hybrid DFT (HSE06) gives Pt5Al6 (space group #71) a ΔE_f of -1.1 eV per atom.
r2SCAN+D3(BJ) predicts that Hf2NbSe6 (space group #12) (remark: doubtful: it includes the strain energy of another functional's geometry) has a ΔE_f of -1.3 eV per atom.
DFT-PBEsol gives Hf5Zn3 (space group #123) a ΔE_f of -0.2 eV per atom.
PET-OMat-S (machine-learned potential) gives CrNiCo4Al2 (space group #166) a ΔE_f of -0.2 eV per atom.